Computed values

| compound | symmetry | theory | result |
|---|---|---|---|
| Ru₂GaGe | P4/mmm | r²SCAN | Im ε_inter at ħω = 0.5 eV 19; Im ε_inter at ħω = 0.75 eV 5.5; Im ε_inter at ħω = 1 eV 2.9; Im ε_inter at ħω = 1.25 eV 1.9; Im ε_inter at ħω = 1.5 eV 2.4; Im ε_inter at ħω = 2 eV 8.0 |
| La₂RhPt₄Ga₃ | P-4m2 | r²SCAN | ⟨q_Bader⟩(La) 1.65 e; ⟨q_Bader⟩(Rh) -0.34 e; ⟨q_Bader⟩(Pt) -1.08 e; ⟨q_Bader⟩(Ga) 0.46 e |
| Y2IrCu | Fm-3m | r²SCAN | unscreened Drude plasma frequency ħω_p 5.08 eV; lowest plasmon energy ħω_pl 10.72 eV; Q_LSP (−ε′/ε″) at 633 nm 0.21; solar absorptivity of the opaque material 42 %; visible light transmittance of a 10 nm film 43 %; interband ε_2 averaged over 800–2500 nm 30 |
| scheelite-type calcium chromate(VI) | - | r²SCAN | elastic stiffness constant C16 -13.9 GPa |